Relaxed structures from a DFT study of the reaction Y-O-H* + Zr(NMe2)4 → Y-O-Zr(NMe2)3* + HNMe2 (next cycle's ligand exchange; following O-H* + YCp3 → O-Y(C5H5)2* + CpH and then O-Y(C5H5)2* + H2O → O-Y(C5H5)(OH)* + CpH and then O-Y(C5H5)(OH)* + H2O → O-Y(OH)2* + CpH; the grafted Y is bonded to three O and one OH of the surface) on α-cristobalite SiO2(101) with 4.9 single silanols per nm²

They can include metastable forms, forms that only their symmetry keeps from distorting, and reference structures, such as a clean host or a free molecule. Many lattices were held, and may come from another functional. Learned potentials proposed many of the starting structures, and made any amorphous part.

A slab (8 C, 41 H, 4 N, 66 O, 32 Si, 1 Y and 1 Zr atoms), relaxed in r2SCAN+rVV10 with the first 40 atoms held:
153
Lattice="12.8567 0 0 -2.0524 12.6918 0 0 0 27.5" pbc="T T F"
H 7.08 2.814 6
H 3.353 5.987 6
H -0.375 9.16 6
H 8.755 12.333 6
H 1.73 0.184 6.474
H 10.859 3.357 6.474
H 7.132 6.53 6.474
H 3.405 9.703 6.474
O 5.86 1.102 7.332
O 2.133 4.275 7.332
O 11.262 7.448 7.332
O 7.535 10.621 7.332
Si 6.589 2.542 7.355
Si 2.862 5.715 7.355
Si -0.866 8.888 7.355
Si 8.264 12.061 7.355
Si 2.254 0.294 7.843
O 9.266 0.518 7.774
Si 11.383 3.467 7.843
O 5.539 3.691 7.774
Si 7.656 6.64 7.843
O 1.812 6.864 7.774
Si 3.929 9.813 7.843
O 10.942 10.037 7.774
O 0 2.816 7.898
O 9.129 5.989 7.898
O 5.402 9.162 7.898
O 1.675 12.335 7.898
Si 5.232 0.017 8.345
O 2.383 1.84 8.29
Si 1.505 3.19 8.345
O 11.512 5.013 8.29
Si 10.634 6.363 8.345
O 7.785 8.186 8.29
Si 6.907 9.536 8.345
O 4.058 11.358 8.29
O 7.806 2.577 8.414
O 4.078 5.75 8.414
O 0.351 8.923 8.414
O 9.48 12.096 8.414
Si 9.109 1.722 8.847
O 10.407 2.679 8.867
Si 5.379 4.895 8.852
O 6.681 5.852 8.864
Si 1.65 8.064 8.856
O 2.954 9.019 8.865
Si 10.778 11.236 8.854
O -0.776 12.192 8.865
O 5.283 0.629 9.839
O 1.525 3.806 9.838
O 10.647 7.002 9.825
O 6.893 10.194 9.822
O 8.932 1.142 10.347
O 1.456 7.476 10.347
O 10.55 10.649 10.34
O 5.201 4.33 10.351
Si 4.503 0.437 11.236
O 0.006 2.176 11.244
O 9.147 5.363 11.237
O 5.422 8.535 11.231
O 1.665 11.722 11.23
Si 0.844 3.568 11.28
Si 9.956 6.769 11.257
Si 6.215 9.944 11.258
O 3.558 1.711 11.49
O -0.156 4.804 11.589
O 8.942 7.986 11.576
O 5.178 11.143 11.62
Si 9.375 1.381 11.884
Si 5.626 4.561 11.897
Si 1.899 7.732 11.887
Si 11.042 10.853 11.873
O -0.357 10.223 12.09
O 10.825 0.763 12.212
O 7.095 3.948 12.191
O 3.366 7.111 12.169
O 2.024 9.297 12.223
O -1.708 12.426 12.228
O 9.473 2.946 12.255
O 5.755 6.131 12.265
O 5.633 0.448 12.446
Si 12.391 1.117 12.385
O 1.961 3.54 12.448
Si 8.647 4.328 12.386
O 11.105 6.766 12.395
Si 4.91 7.501 12.382
O 7.377 9.97 12.383
Si 1.176 10.675 12.409
Si -0.408 5.924 12.733
Si 8.702 9.102 12.729
Si 4.959 12.305 12.711
O 8.268 0.614 12.793
Si 3.332 2.711 12.775
O 4.553 3.798 12.82
O 0.839 6.946 12.832
O 9.971 10.094 12.831
O 5.15 8.212 13.836
O 1.428 11.329 13.825
O -0.172 1.768 13.856
O 8.91 5.001 13.852
H 0.761 1.726 14.114
O 3.238 1.878 14.118
H 9.836 4.993 14.141
O -0.754 5.186 14.15
H 6.073 8.212 14.135
O 8.33 8.361 14.135
O 4.637 11.682 14.201
H -0.362 4.315 14.289
H 8.702 7.483 14.284
H 4.708 10.721 14.289
H 6.837 2.276 14.418
Y 4.369 0.189 14.966
H 4.837 3.515 15.38
H 7.622 1.057 15.451
C 7.055 1.993 15.462
H 7.717 2.781 15.854
N 5.832 1.849 16.254
C 5.155 3.146 16.362
H 2.362 1.436 16.47
O 2.858 0.627 16.638
H 3.62 11.005 16.72
H 5.798 3.909 16.82
O 3.141 11.834 16.787
H 4.255 3.057 16.981
H 3.251 0.646 17.649
H 7.666 3.715 17.819
H 5.763 10.156 17.898
Zr 5.903 0.724 18.126
H 7.427 12.062 18.192
H 4.17 10.353 18.671
C 5.22 10.657 18.721
N 5.36 12.098 18.677
H 8.892 0.877 18.921
C 7.522 3.537 18.886
H 1.736 11.19 18.895
C 6.734 12.482 18.94
N 3.913 0.594 18.995
N 6.742 2.348 19.109
H 8.521 3.457 19.348
H 7.046 4.434 19.316
H 3.766 2.658 19.408
H 0.279 11.974 19.523
C 1.379 12.011 19.521
H 2.267 1.74 19.684
H 5.624 10.245 19.659
C 3.365 1.705 19.767
H 7.073 12.121 19.926
C 6.657 2.043 20.526
H 1.715 11.841 20.555
H 6.104 1.106 20.702
H 3.606 1.622 20.836
H 7.653 1.91 20.981
H 6.13 2.831 21.088

A slab (8 C, 41 H, 4 N, 66 O, 32 Si, 1 Y and 1 Zr atoms), relaxed in r2SCAN+rVV10 with the first 40 atoms held:
153
Lattice="12.8567 0 0 -2.0524 12.6918 0 0 0 27.5" pbc="T T F"
H 7.08 2.814 6
H 3.353 5.987 6
H -0.375 9.16 6
H 8.755 12.333 6
H 1.73 0.184 6.474
H 10.859 3.357 6.474
H 7.132 6.53 6.474
H 3.405 9.703 6.474
O 5.86 1.102 7.332
O 2.133 4.275 7.332
O 11.262 7.448 7.332
O 7.535 10.621 7.332
Si 6.589 2.542 7.355
Si 2.862 5.715 7.355
Si -0.866 8.888 7.355
Si 8.264 12.061 7.355
Si 2.254 0.294 7.843
O 9.266 0.518 7.774
Si 11.383 3.467 7.843
O 5.539 3.691 7.774
Si 7.656 6.64 7.843
O 1.812 6.864 7.774
Si 3.929 9.813 7.843
O 10.942 10.037 7.774
O 0 2.816 7.898
O 9.129 5.989 7.898
O 5.402 9.162 7.898
O 1.675 12.335 7.898
Si 5.232 0.017 8.345
O 2.383 1.84 8.29
Si 1.505 3.19 8.345
O 11.512 5.013 8.29
Si 10.634 6.363 8.345
O 7.785 8.186 8.29
Si 6.907 9.536 8.345
O 4.058 11.358 8.29
O 7.806 2.577 8.414
O 4.078 5.75 8.414
O 0.351 8.923 8.414
O 9.48 12.096 8.414
Si 9.108 1.722 8.846
O 10.408 2.678 8.867
Si 5.38 4.895 8.851
O 6.681 5.852 8.864
Si 1.65 8.064 8.857
O 2.954 9.019 8.864
Si 10.778 11.236 8.854
O -0.776 12.191 8.866
O 5.28 0.63 9.839
O 1.529 3.8 9.842
O 10.652 7.003 9.824
O 6.894 10.188 9.825
O 8.925 1.147 10.346
O 5.202 4.325 10.348
O 1.457 7.479 10.349
O 10.543 10.652 10.34
Si 4.502 0.431 11.236
O 9.15 5.363 11.231
O 5.423 8.536 11.245
O 1.669 11.714 11.225
O 0.011 2.171 11.251
Si 0.853 3.561 11.286
Si 9.961 6.767 11.256
Si 6.222 9.94 11.265
O 3.557 1.701 11.504
O -0.147 4.799 11.594
O 8.949 7.984 11.577
O 5.193 11.146 11.628
Si 9.377 1.387 11.88
Si 5.63 4.557 11.892
Si 1.902 7.733 11.89
Si 11.042 10.85 11.871
O -0.358 10.215 12.073
O 10.823 0.755 12.193
O 7.1 3.944 12.182
O 3.368 7.108 12.17
O 2.024 9.297 12.23
O -1.706 12.421 12.233
O 9.485 2.951 12.254
O 5.76 6.128 12.257
O 5.637 0.441 12.442
Si 12.388 1.109 12.384
Si 8.649 4.329 12.381
O 11.11 6.759 12.395
Si 4.911 7.495 12.39
O 7.385 9.965 12.389
Si 1.171 10.673 12.406
O 1.966 3.528 12.459
Si -0.402 5.92 12.735
Si 8.71 9.096 12.733
Si 4.971 12.312 12.71
O 8.27 0.63 12.797
Si 3.342 2.706 12.787
O 4.558 3.798 12.816
O 0.841 6.946 12.834
O 9.976 10.093 12.835
O 8.906 5.008 13.846
O 1.4 11.339 13.82
O -0.206 1.756 13.862
O 5.15 8.185 13.852
O 3.27 1.879 14.136
H 9.83 4.998 14.14
O 8.35 8.352 14.14
H 0.709 1.669 14.164
O -0.745 5.182 14.153
H 6.072 8.192 14.151
O 4.643 11.734 14.213
H -0.361 4.307 14.284
H 8.695 7.459 14.264
H 4.717 10.792 14.412
H 6.798 2.417 14.521
Y 4.463 0.135 14.956
H 4.894 3.675 15.409
H 7.487 1.086 15.479
C 6.968 2.047 15.548
H 2.665 1.699 15.93
H 7.666 2.758 16.02
N 5.713 1.924 16.295
C 5.114 3.251 16.398
O 2.784 0.917 16.503
O 3.194 11.834 16.729
H 5.787 3.961 16.91
H 4.177 3.219 16.962
H 6.52 11.985 16.966
H 9.569 0.737 17.204
H 3.193 1.224 17.352
C 6.883 12.69 17.721
Zr 5.804 0.452 17.956
H 4.154 9.904 18.182
N 7.828 0.621 18.412
H 7.54 12.131 18.41
N 4.133 1.242 19.032
H 8.878 2.381 18.973
H 0.79 12.273 19.019
H 5.511 10.528 19.14
C 4.47 10.201 19.183
H 5.164 3.061 19.306
C 8.276 1.566 19.409
C 3.019 0.499 19.59
H 2.083 1.079 19.559
H 3.426 3.171 19.58
H 2.671 11.038 19.626
N 3.645 11.334 19.627
C 4.302 2.514 19.708
H 7.422 2.03 19.923
H 4.397 9.346 19.868
H 8.898 1.091 20.189
H 3.181 0.225 20.648
H 4.456 2.395 20.795
C 4.006 11.772 20.979
H 5.04 12.122 20.963
H 3.362 12.6 21.281
H 3.922 10.963 21.717

A slab (8 C, 41 H, 4 N, 66 O, 32 Si, 1 Y and 1 Zr atoms), relaxed in r2SCAN+rVV10 with the first 40 atoms held:
153
Lattice="12.8567 0 0 -2.0524 12.6918 0 0 0 27.5" pbc="T T F"
H 7.08 2.814 6
H 3.353 5.987 6
H -0.375 9.16 6
H 8.755 12.333 6
H 1.73 0.184 6.474
H 10.859 3.357 6.474
H 7.132 6.53 6.474
H 3.405 9.703 6.474
O 5.86 1.102 7.332
O 2.133 4.275 7.332
O 11.262 7.448 7.332
O 7.535 10.621 7.332
Si 6.589 2.542 7.355
Si 2.862 5.715 7.355
Si -0.866 8.888 7.355
Si 8.264 12.061 7.355
Si 2.254 0.294 7.843
O 9.266 0.518 7.774
Si 11.383 3.467 7.843
O 5.539 3.691 7.774
Si 7.656 6.64 7.843
O 1.812 6.864 7.774
Si 3.929 9.813 7.843
O 10.942 10.037 7.774
O 0 2.816 7.898
O 9.129 5.989 7.898
O 5.402 9.162 7.898
O 1.675 12.335 7.898
Si 5.232 0.017 8.345
O 2.383 1.84 8.29
Si 1.505 3.19 8.345
O 11.512 5.013 8.29
Si 10.634 6.363 8.345
O 7.785 8.186 8.29
Si 6.907 9.536 8.345
O 4.058 11.358 8.29
O 7.806 2.577 8.414
O 4.078 5.75 8.414
O 0.351 8.923 8.414
O 9.48 12.096 8.414
Si 9.104 1.722 8.846
Si 5.38 4.893 8.838
O 10.41 2.673 8.867
O 6.679 5.852 8.863
Si 1.654 8.064 8.853
O 2.952 9.023 8.864
Si 10.776 11.238 8.855
O -0.776 12.19 8.867
O 5.292 0.642 9.832
O 10.694 6.984 9.832
O 6.86 10.214 9.823
O 1.535 3.771 9.855
O 8.882 1.16 10.342
O 5.197 4.267 10.306
O 1.497 7.449 10.34
O 10.534 10.674 10.35
Si 4.546 0.431 11.243
O 9.241 5.268 11.198
O 5.44 8.55 11.231
O 1.691 11.72 11.206
O 0.083 2.128 11.332
Si 0.912 3.527 11.322
Si 10.021 6.686 11.259
Si 6.235 9.958 11.292
O 3.599 1.7 11.543
O -0.107 4.754 11.631
O 8.984 7.876 11.589
Si 5.692 4.524 11.819
O 5.233 11.122 11.795
Si 9.386 1.331 11.866
Si 1.982 7.717 11.865
Si 11.064 10.806 11.877
O 10.845 0.666 12.043
O -0.321 10.18 12.004
O 7.153 3.87 12.071
O 5.868 6.104 12.098
O 3.441 7.085 12.169
O 2.084 9.285 12.176
O 9.552 2.888 12.301
Si 8.689 4.254 12.339
Si 5.003 7.446 12.336
Si 12.377 1.047 12.404
O 11.156 6.668 12.416
O 7.46 9.904 12.352
Si 1.205 10.645 12.351
O -1.708 12.353 12.353
O 5.652 0.412 12.455
O 2.034 3.538 12.483
Si -0.312 5.904 12.747
Si 8.752 9.013 12.715
O 8.311 0.61 12.824
Si 3.425 2.736 12.81
O 4.62 3.85 12.796
O 0.92 6.943 12.825
O 10.043 9.977 12.836
Si 4.982 12.297 12.895
O 8.855 4.985 13.799
O 5.345 8.004 13.83
O 1.382 11.269 13.792
O 12.549 1.618 13.923
H 6.295 7.983 14.038
H 12.408 2.562 14.059
O 8.368 8.264 14.124
O 3.444 1.964 14.186
H 9.714 4.871 14.224
O -0.535 5.192 14.208
H 8.684 7.353 14.21
O 4.618 11.88 14.389
H 8.373 12.249 14.352
H 7.552 1.985 14.625
Y 4.49 0.169 14.816
H 6.185 3.099 14.825
H 0.196 5.254 14.828
H 7.615 10.723 14.813
H -0.05 11.968 15.12
C 8.062 11.637 15.21
H 1.783 0.779 15.304
H 5.59 9.723 15.32
C 6.891 2.447 15.363
O 2.195 0.01 15.728
H 9.957 1.583 15.737
H 3.367 9.319 15.692
H 8.979 11.356 15.756
H 7.509 3.103 15.998
N 6.193 1.43 16.148
N 7.12 12.327 16.051
H 4.298 7.922 16.259
N 5.325 9.784 16.303
C 4.096 8.984 16.431
C 9.702 0.888 16.554
Zr 5.137 12.2 16.587
H 4.666 2.798 16.711
O 3.011 11.739 16.681
H 6.574 8.148 16.859
H 7.32 9.763 16.989
H 2.577 10.937 16.975
C 6.398 9.198 17.123
H 10.608 0.741 17.166
H 8.964 1.398 17.197
C 5.375 2.087 17.167
H 3.694 9.108 17.441
H 4.801 1.349 17.735
H 5.988 2.656 17.884
H 6.105 9.255 18.173
H 7.407 11.947 18.69
N 5.306 12.1 18.659
H 3.246 12.15 19.085
C 6.56 11.971 19.378
C 4.203 12.06 19.601
H 6.586 11.044 19.975
H 8.762 0.112 20.085
H 4.199 11.118 20.175
H 6.327 0.185 20.336

A slab (8 C, 41 H, 4 N, 66 O, 32 Si, 1 Y and 1 Zr atoms), relaxed in r2SCAN+rVV10 with the first 40 atoms held:
153
Lattice="12.8567 0 0 -2.0524 12.6918 0 0 0 27.5" pbc="T T F"
H 7.08 2.814 6
H 3.353 5.987 6
H -0.375 9.16 6
H 8.755 12.333 6
H 1.73 0.184 6.474
H 10.859 3.357 6.474
H 7.132 6.53 6.474
H 3.405 9.703 6.474
O 5.86 1.102 7.332
O 2.133 4.275 7.332
O 11.262 7.448 7.332
O 7.535 10.621 7.332
Si 6.589 2.542 7.355
Si 2.862 5.715 7.355
Si -0.866 8.888 7.355
Si 8.264 12.061 7.355
Si 2.254 0.294 7.843
O 9.266 0.518 7.774
Si 11.383 3.467 7.843
O 5.539 3.691 7.774
Si 7.656 6.64 7.843
O 1.812 6.864 7.774
Si 3.929 9.813 7.843
O 10.942 10.037 7.774
O 0 2.816 7.898
O 9.129 5.989 7.898
O 5.402 9.162 7.898
O 1.675 12.335 7.898
Si 5.232 0.017 8.345
O 2.383 1.84 8.29
Si 1.505 3.19 8.345
O 11.512 5.013 8.29
Si 10.634 6.363 8.345
O 7.785 8.186 8.29
Si 6.907 9.536 8.345
O 4.058 11.358 8.29
O 7.806 2.577 8.414
O 4.078 5.75 8.414
O 0.351 8.923 8.414
O 9.48 12.096 8.414
Si 9.104 1.722 8.845
Si 5.379 4.893 8.839
O 10.41 2.673 8.867
O 6.679 5.852 8.864
Si 1.654 8.064 8.853
O 2.953 9.023 8.864
Si 10.775 11.238 8.855
O -0.776 12.189 8.867
O 5.301 0.64 9.835
O 10.692 6.984 9.833
O 6.859 10.213 9.823
O 1.534 3.768 9.856
O 8.885 1.158 10.339
O 5.191 4.271 10.308
O 1.501 7.451 10.342
O 10.522 10.673 10.347
Si 4.547 0.413 11.24
O 9.239 5.264 11.192
O 5.449 8.535 11.229
O 1.694 11.702 11.171
O 0.082 2.121 11.332
Si 0.912 3.519 11.323
Si 10.021 6.68 11.26
Si 6.238 9.946 11.291
O 3.603 1.68 11.549
O -0.104 4.746 11.637
O 8.983 7.867 11.599
Si 5.688 4.517 11.823
O 5.234 11.106 11.802
Si 9.384 1.329 11.864
Si 1.981 7.717 11.869
Si 11.06 10.801 11.87
O 10.84 0.661 12.047
O -0.326 10.171 11.977
O 7.151 3.864 12.062
O 5.86 6.094 12.118
O 3.44 7.089 12.179
O 2.079 9.285 12.185
O 9.551 2.886 12.299
Si 8.686 4.25 12.335
Si 5.003 7.443 12.345
O 7.466 9.899 12.346
Si 1.195 10.645 12.33
O -1.709 12.347 12.35
Si 12.375 1.04 12.403
O 11.155 6.657 12.418
O 5.641 0.373 12.47
O 2.037 3.525 12.48
Si 8.755 9.01 12.721
O 8.295 0.614 12.811
Si 3.424 2.72 12.813
O 4.624 3.828 12.799
Si -0.311 5.898 12.75
O 0.918 6.939 12.824
O 10.047 9.972 12.837
Si 4.987 12.283 12.897
O 8.848 4.984 13.793
O 5.348 8.018 13.832
O 1.354 11.304 13.755
O 12.549 1.611 13.923
H 6.298 8.005 14.038
H 12.394 2.552 14.061
O 8.368 8.271 14.135
O 3.434 1.95 14.191
H 9.701 4.862 14.227
O -0.531 5.19 14.214
H 8.679 7.359 14.222
H 7.208 11.24 14.398
O 4.663 11.862 14.406
H 8.477 12.462 14.556
H 7.698 1.989 14.691
Y 4.493 0.154 14.803
H 6.324 3.11 14.817
H 0.206 5.251 14.827
C 7.885 11.718 15.108
H -0.029 11.951 15.212
H 1.824 0.77 15.347
C 6.994 2.449 15.389
H 5.594 9.7 15.405
H 8.596 10.949 15.462
O 2.239 0.012 15.788
H 3.369 9.253 15.81
N 6.249 1.423 16.119
H 7.573 3.093 16.071
N 7.16 12.315 16.209
H 4.364 7.85 16.281
N 5.33 9.741 16.39
H 4.608 2.717 16.527
C 4.127 8.896 16.505
O 2.982 11.62 16.579
Zr 5.118 12.169 16.588
H 10.772 0.98 16.653
H 6.628 8.137 16.927
H 7.34 9.772 17.017
C 10.159 0.206 17.142
C 5.329 2.069 17.053
C 6.437 9.186 17.186
H 2.471 11.477 17.378
H 3.732 8.963 17.521
H 8.807 12.14 17.535
H 4.77 1.321 17.627
H 5.856 2.707 17.78
H 9.655 0.661 17.997
H 6.177 9.241 18.246
H 7.827 1.597 18.691
N 5.033 12.319 18.657
H 4.097 10.468 18.983
C 7.464 0.823 19.376
C 4.397 11.366 19.532
H 6.608 1.251 19.924
H 3.492 11.784 20.012
H 8.261 0.63 20.113
H 5.065 11.038 20.346

A slab (8 C, 41 H, 4 N, 66 O, 32 Si, 1 Y and 1 Zr atoms), relaxed in r2SCAN+rVV10 with the first 40 atoms held:
153
Lattice="12.8567 0 0 -2.0524 12.6918 0 0 0 27.5" pbc="T T F"
H 7.08 2.814 6
H 3.353 5.987 6
H -0.375 9.16 6
H 8.755 12.333 6
H 1.73 0.184 6.474
H 10.859 3.357 6.474
H 7.132 6.53 6.474
H 3.405 9.703 6.474
O 5.86 1.102 7.332
O 2.133 4.275 7.332
O 11.262 7.448 7.332
O 7.535 10.621 7.332
Si 6.589 2.542 7.355
Si 2.862 5.715 7.355
Si -0.866 8.888 7.355
Si 8.264 12.061 7.355
Si 2.254 0.294 7.843
O 9.266 0.518 7.774
Si 11.383 3.467 7.843
O 5.539 3.691 7.774
Si 7.656 6.64 7.843
O 1.812 6.864 7.774
Si 3.929 9.813 7.843
O 10.942 10.037 7.774
O 0 2.816 7.898
O 9.129 5.989 7.898
O 5.402 9.162 7.898
O 1.675 12.335 7.898
Si 5.232 0.017 8.345
O 2.383 1.84 8.29
Si 1.505 3.19 8.345
O 11.512 5.013 8.29
Si 10.634 6.363 8.345
O 7.785 8.186 8.29
Si 6.907 9.536 8.345
O 4.058 11.358 8.29
O 7.806 2.577 8.414
O 4.078 5.75 8.414
O 0.351 8.923 8.414
O 9.48 12.096 8.414
Si 9.109 1.721 8.85
Si 5.38 4.892 8.841
Si 10.776 11.236 8.85
O 10.408 2.679 8.865
O 6.678 5.853 8.863
Si 1.653 8.063 8.855
O 2.952 9.023 8.864
O -0.777 12.19 8.867
O 5.285 0.644 9.831
O 1.528 3.802 9.844
O 10.677 7.009 9.818
O 6.846 10.208 9.827
O 5.201 4.268 10.313
O 1.49 7.454 10.344
O 10.525 10.644 10.33
O 8.946 1.145 10.351
Si 4.521 0.441 11.233
O 9.181 5.344 11.195
Si 9.979 6.753 11.24
O 1.677 11.725 11.207
O 0.051 2.151 11.262
Si 0.866 3.558 11.293
O 5.394 8.584 11.262
Si 6.203 9.987 11.295
O 3.561 1.706 11.511
O 8.951 7.958 11.549
O -0.142 4.785 11.621
Si 5.657 4.54 11.838
O 5.211 11.175 11.77
Si 9.388 1.385 11.889
Si 1.938 7.718 11.882
Si 11.048 10.819 11.852
O -0.344 10.189 12.014
O 7.125 3.924 12.134
O 5.805 6.122 12.109
O 10.844 0.759 12.207
O 3.398 7.1 12.208
O 2.051 9.289 12.187
O -1.704 12.385 12.244
O 9.521 2.955 12.252
Si 8.668 4.321 12.349
Si 12.413 1.091 12.389
O 11.121 6.759 12.386
Si 4.957 7.472 12.361
O 7.418 9.954 12.369
Si 1.183 10.652 12.352
O 5.621 0.453 12.453
O 1.976 3.532 12.471
Si -0.389 5.931 12.739
Si 8.721 9.067 12.705
O 8.284 0.667 12.817
Si 3.373 2.731 12.784
O 4.577 3.832 12.793
O 0.864 6.946 12.825
O 10.009 10.038 12.83
Si 4.963 12.344 12.877
O 8.901 5.034 13.805
O 1.363 11.291 13.79
O -0.133 1.717 13.873
O 5.318 8.022 13.854
H 0.804 1.941 13.992
H 6.27 8.002 14.049
O 3.309 1.929 14.149
H 9.812 4.99 14.134
O 8.351 8.295 14.104
O -0.748 5.247 14.179
H 8.701 7.399 14.204
H 8.413 12.133 14.304
H -0.263 4.453 14.426
O 4.599 11.923 14.37
H 7.469 2.099 14.515
Y 4.483 0.198 14.816
H 6.1 3.194 14.787
H 7.827 10.627 15.022
H 0.14 11.769 15.127
C 6.832 2.541 15.286
C 8.167 11.639 15.255
H 5.692 9.793 15.365
H 9.873 1.619 15.475
H 1.617 0.395 15.692
H 3.45 9.387 15.689
H 9.107 11.549 15.828
H 7.467 3.194 15.906
O 0.23 12.41 15.864
N 7.158 12.353 15.99
N 6.172 1.504 16.079
H 4.379 8.004 16.295
N 5.393 9.874 16.337
C 9.642 0.996 16.355
C 4.166 9.067 16.447
Zr 5.18 12.292 16.541
H 4.652 2.859 16.693
O 3.07 11.803 16.68
H 8.855 1.526 16.924
H 10.532 0.982 17.006
H 6.652 8.27 16.962
H 2.626 11.026 17.024
C 5.374 2.145 17.124
H 7.356 9.903 17.114
C 6.442 9.319 17.208
H 3.743 9.203 17.446
H 4.819 1.399 17.699
H 5.999 2.711 17.833
H 6.099 9.378 18.244
H 7.476 12.19 18.618
N 5.372 12.287 18.614
H 3.318 12.306 19.075
C 6.64 12.222 19.319
C 4.286 12.276 19.577
H 8.828 0.397 19.987
H 6.699 11.323 19.955
H 4.319 11.372 20.21
H 6.399 0.448 20.258

A slab (17 H, 66 O, 32 Si and 1 Y atoms), relaxed in r2SCAN+rVV10 with the first 40 atoms held:
116
Lattice="12.8567 0 0 -2.0524 12.6918 0 0 0 27.5" pbc="T T F"
H 7.08 2.814 6
H 3.353 5.987 6
H -0.375 9.16 6
H 8.755 12.333 6
H 1.73 0.184 6.474
H 10.859 3.357 6.474
H 7.132 6.53 6.474
H 3.405 9.703 6.474
O 5.86 1.102 7.332
O 2.133 4.275 7.332
O 11.262 7.448 7.332
O 7.535 10.621 7.332
Si 6.589 2.542 7.355
Si 2.862 5.715 7.355
Si -0.866 8.888 7.355
Si 8.264 12.061 7.355
Si 2.254 0.294 7.843
O 9.266 0.518 7.774
Si 11.383 3.467 7.843
O 5.539 3.691 7.774
Si 7.656 6.64 7.843
O 1.812 6.864 7.774
Si 3.929 9.813 7.843
O 10.942 10.037 7.774
O 0 2.816 7.898
O 9.129 5.989 7.898
O 5.402 9.162 7.898
O 1.675 12.335 7.898
Si 5.232 0.017 8.345
O 2.383 1.84 8.29
Si 1.505 3.19 8.345
O 11.512 5.013 8.29
Si 10.634 6.363 8.345
O 7.785 8.186 8.29
Si 6.907 9.536 8.345
O 4.058 11.358 8.29
O 7.806 2.577 8.414
O 4.078 5.75 8.414
O 0.351 8.923 8.414
O 9.48 12.096 8.414
Si 9.109 1.722 8.846
Si 5.38 4.894 8.847
O 10.408 2.678 8.866
O 6.679 5.854 8.863
Si 1.65 8.063 8.856
O 2.953 9.021 8.864
Si 10.778 11.236 8.853
O -0.775 12.191 8.866
O 5.28 0.626 9.842
O 1.529 3.801 9.843
O 10.653 7.016 9.818
O 6.88 10.195 9.826
O 8.933 1.144 10.347
O 5.211 4.298 10.333
O 1.463 7.463 10.342
O 10.542 10.649 10.338
Si 4.489 0.443 11.231
O 9.143 5.387 11.218
O 1.65 11.731 11.243
O 0.014 2.179 11.257
Si 0.852 3.571 11.289
Si 9.96 6.786 11.251
O 5.396 8.579 11.265
Si 6.216 9.968 11.277
O 3.558 1.723 11.498
O -0.145 4.808 11.6
O 8.952 8.006 11.575
O 5.214 11.194 11.66
Si 9.39 1.41 11.876
Si 5.649 4.563 11.869
Si 1.915 7.723 11.88
Si 11.044 10.852 11.867
O -0.359 10.208 12.07
O 10.827 0.763 12.208
O 9.514 2.978 12.218
O 7.114 3.944 12.174
O 5.786 6.141 12.176
O 3.377 7.098 12.165
O 2.034 9.294 12.192
O -1.698 12.426 12.218
Si 12.395 1.112 12.387
Si 8.662 4.344 12.367
O 11.112 6.776 12.386
Si 4.922 7.49 12.382
O 7.387 9.984 12.394
Si 1.171 10.654 12.401
O 5.608 0.449 12.458
O 1.967 3.539 12.463
Si -0.403 5.937 12.734
Si 8.711 9.112 12.735
Si 4.971 12.368 12.727
O 8.265 0.691 12.806
Si 3.358 2.741 12.777
O 4.567 3.831 12.804
O 0.848 6.953 12.83
O 9.978 10.107 12.838
O 8.925 5.015 13.83
O 1.403 11.281 13.834
O -0.183 1.747 13.866
O 5.184 8.104 13.864
H 0.75 1.732 14.124
O 3.313 1.909 14.129
H 9.847 4.994 14.132
O 8.348 8.373 14.143
O -0.762 5.219 14.157
H 6.107 8.104 14.156
O 4.585 11.845 14.24
H -0.323 4.382 14.347
H 8.739 7.505 14.304
H 5.135 11.227 14.73
Y 4.39 0.181 14.843
O 2.769 0.239 16.63
H 2.226 1.029 16.709
O 5.292 0.327 16.751
H 3.567 0.368 17.201
H 6.06 0.24 17.313
